First-principles data

- Si substituting for Al at the Σ5 (310)[001] symmetric tilt grain boundary in CsCl-type NiAl, one solute atom per 0.78 nm²: DFT-PBEsol (remark: not checked against measurements) lowest segregation energy, referenced to a substitutional site in bulk NiAl (negative values favour segregation) -0.23 eV